Computed values

Q: What does r2SCAN meta-GGA give for the (10-10) surface of WB3 (space group P63/mmc)?
A: The vacuum work function is 5.81 eV.